DFT results

compound, space group, case, method, calculated highest occupied to lowest unoccupied eigenvalue gap [eV]
Sn4GeSi3, Amm2, "Al substituting for Ge, 1 in 4", DFT (LDA), 0.000
Y2Sc3In2N7, I4mm, "C substituting for N (next to 1 In and 5 Sc), 7.14% C", DFT-r2SCAN, 0.000